At the DFT (r2SCAN) level, GaHf6N3 in P2_1/m shows a shear modulus of elasticity of 97 GPa and a modulus of elasticity in tension of 246 GPa.
At the DFT (r2SCAN) level, Rh3CuZn4 in I4/mmm shows a shear modulus of elasticity of 73 GPa and a modulus of elasticity in tension of 192 GPa.
At the r²SCAN+rVV10 level, Li2SnCl6 in P-31m shows a shear modulus of elasticity of 20 GPa and a modulus of elasticity in tension of 49 GPa.
According to DFT (r2SCAN), MgMnCo4 in F-43m has a shear modulus of elasticity of 56 GPa and a modulus of elasticity in tension of 149 GPa.
At the DFT (r2SCAN) level, rubidium dodecahydro-closo-dodecaborate (Rb2B12H12) in Fm-3 shows a shear modulus of elasticity of 6 GPa and a modulus of elasticity in tension of 16 GPa.
At the DFT (r2SCAN) level, FeRh6B3 in Cm shows a shear modulus of elasticity of 66 GPa and a modulus of elasticity in tension of 182 GPa.
According to DFT (r2SCAN), Nb2Pt3 in Immm has a shear modulus of elasticity of 108 GPa and a modulus of elasticity in tension of 283 GPa.
At the DFT (r2SCAN) level, Pr3Re2N6 in I4/mmm shows a shear modulus of elasticity of 103 GPa and a modulus of elasticity in tension of 266 GPa.
At the DFT (r2SCAN) level, Ho3Cu4Ge4 in Immm shows a shear modulus of elasticity of 76 GPa and a modulus of elasticity in tension of 186 GPa.
At the DFT (r2SCAN) level, Eu2Pd3AuGa4 in P-4m2 shows a shear modulus of elasticity of 18.6 GPa and a modulus of elasticity in tension of 52 GPa.
At the r²SCAN+rVV10 level, KMgP in P4/nmm shows a shear modulus of elasticity of 22 GPa and a modulus of elasticity in tension of 56 GPa.
At the DFT (r2SCAN) level, Sr3Ni2O6 in I4/mmm shows a shear modulus of elasticity of 66 GPa and a modulus of elasticity in tension of 168 GPa.
At the DFT (r2SCAN) level, yttrium oxytelluride (Y2O2Te) in P-3m1 shows a shear modulus of elasticity of 61.7 GPa and a modulus of elasticity in tension of 154 GPa.
At the DFT (r2SCAN) level, Cu6CrO8 in Fm-3m shows a shear modulus of elasticity of 40 GPa and a modulus of elasticity in tension of 111 GPa.
At the DFT (r2SCAN) level, Zn3Ga2Te6 in C2 shows a shear modulus of elasticity of 22.6 GPa and a modulus of elasticity in tension of 57 GPa.
According to DFT (r2SCAN), BaMg2Sb2 in P-3m1 has a shear modulus of elasticity of 27 GPa and a modulus of elasticity in tension of 67 GPa.
At the DFT (r2SCAN) level, Li3Pd4Bi in Pmma shows a shear modulus of elasticity of 30 GPa and a modulus of elasticity in tension of 80 GPa.
At the DFT (r2SCAN) level, Th5AsS4 in Immm shows a shear modulus of elasticity of 41 GPa and a modulus of elasticity in tension of 111 GPa.
According to r²SCAN+U+rVV10, CoSb2O3Br2 in P-1 has a shear modulus of elasticity of 11 GPa and a modulus of elasticity in tension of 28 GPa.
At the r²SCAN+rVV10 level, antimony selenoiodide (SbSeI) in Pnma shows a shear modulus of elasticity of 11 GPa and a modulus of elasticity in tension of 28 GPa.
At the r²SCAN+rVV10 level, wurtzite lanthanum nitride in P6_3mc shows a shear modulus of elasticity of 20 GPa and a modulus of elasticity in tension of 57 GPa.
According to DFT (r2SCAN), Zr2CN in R-3m has a shear modulus of elasticity of 180 GPa and a modulus of elasticity in tension of 435 GPa.
According to DFT (r2SCAN), ScNiGa5 in P4/mmm has a shear modulus of elasticity of 49 GPa and a modulus of elasticity in tension of 126 GPa.
At the DFT (r2SCAN) level, Cu2Au5 in C2/c shows a shear modulus of elasticity of 22 GPa and a modulus of elasticity in tension of 64 GPa.